First-principles data

1. LaScNi4In2 (P-6m2, no. 187): DFT-LDA E_form -0.41 eV per atom